First-principles data

## Ti4SSe6Te in P3m1, on the lattice of Hf4SSe6Te
PBE+D3(BJ) results
mean nearest-neighbour distance: 2.590 Å
average distance from the Ti site to its 6 nearest neighbors: 2.608 Å

## Sc₄InN₅ in R-3m, No. 166, uniaxial strain ∥ [11-20]: +1%, transverse dimensions constant
LDA results
mean nearest-neighbour distance: 2.227 Å
d_min(Sc–first shell): 2.207 Å
longest Sc bond length in the first coordination shell: 2.247 Å

## BiGaSb2Te6 in R3m, on the lattice of BiInSb2Te6
r²SCAN+D3(BJ) results
mean nearest-neighbour distance: 2.999 Å
average distance from the Ga site to its 6 nearest neighbors: 2.945 Å

## Zr₈Al₄CN₃ in P-3m1, No. 164, fixed Ti₈Al₄CN₃ cell
r2SCAN results
mean nearest-neighbour distance: 2.300 Å
average distance from the Zr site to its 3 nearest neighbors: 2.153 Å